Calculated properties

Cmcm MgTi2O5(001) on Cmc21 Gd3GaO6(110) | r2SCAN+rVV10 with HSE06 band edges (remark: 4f levels left out) | hole barrier from MgTi2O5 into Gd3GaO6: -0.611 eV | electron barrier from Gd3GaO6 into MgTi2O5: -1.49 eV
PtP2(100) grown on Ba2ZnN2(001) | r2SCAN+rVV10 with HSE06 band edges | hole barrier from PtP2 into Ba2ZnN2: 0.00276 eV | electron barrier from Ba2ZnN2 into PtP2: 0.576 eV
Cu2HgSiS4(110) grown on CuInO2(01-12) | r2SCAN+rVV10 with HSE06 band edges | hole barrier from Cu2HgSiS4 into CuInO2: 0.308 eV | electron barrier from CuInO2 into Cu2HgSiS4: 0.262 eV
Fm-3m BaS(100) on Cmce Ba5Sb4(100), fit 2 | r2SCAN+rVV10 with HSE06 band edges | hole barrier from BaS into Ba5Sb4: -1.91 eV | electron barrier from Ba5Sb4 into BaS: 0.438 eV
MgSe(100) grown on CaMoO4(001) | r2SCAN+rVV10 with HSE06 band edges | hole barrier from MgSe into CaMoO4: 3.44 eV | electron barrier from CaMoO4 into MgSe: 1.16 eV
Na2HgO2(001) grown on GaO2H(100) | r2SCAN+rVV10 with HSE06 band edges | hole barrier from Na2HgO2 into GaO2H: 2.56 eV | electron barrier from GaO2H into Na2HgO2: -0.170 eV
hexagonal MoS2(0001) grown on Ba3As2O8(0001) | r2SCAN+rVV10 with HSE06 band edges | hole barrier from MoS2 into Ba3As2O8: 0.279 eV | electron barrier from Ba3As2O8 into MoS2: -4.54 eV
F-43m GaP(110) on P-4m2 CdZnTe2(100) [zincblende (110)] | r2SCAN+rVV10 with HSE06 band edges | hole barrier from GaP into CdZnTe2: -0.194 eV | electron barrier from CdZnTe2 into GaP: 0.489 eV